DFT results

rhombohedral lanthanum aluminate (R-3c, no. 167), silicon at the aluminum position, lowest-energy configuration for each charge state
functional: HSE06 hybrid DFT
remark: rough, as the host's stress is far from linear; it may have changed its form; not checked against measurements
strain-induced shift in formation energy under -2% in-plane biaxial strain on (001), q = +1, E_F = E_VBM: -143 meV